First-principles data

At the r2SCAN on HSE06 geometries level, interstitial Ir in wurtzite GaN [P63mc] (charge +2, spin 1/2, about Cs symmetry, nucleus: Ga with 4 N at 1.89 to 2.12 Å and 1 Ir at 2.54 Å, 2.54 Å from the atom with the most spin) (remark: this charge is never the stable one; the isotropic part lacks core polarization; in a test radical the isotropic part was over 25% off the all-electron value) shows an isotropic hf interaction constant a of ⁶⁹Ga of -50.2 MHz and an anisotropic part (A∥ − a_iso)/2 of the ⁶⁹Ga hyperfine interaction of 1.49 MHz.